DFT (PBEsol) gives Ti4Ta3NbC8 (C2/m, monoclinic) an E_form of -0.85 eV atom⁻¹.
HSE06 hybrid DFT gives RbInSeS (P2/m, monoclinic) a D_calc of 4.765 g/cm3, an avg. NN distance rNN of 2.873 angstrom, a unit-cell edge length a of 6.949 angstrom, a length of lattice vector b of 4.020 angstrom, a cell length c of 8.106 angstrom and an interaxial angle β in the conventional cell of 106.6 deg.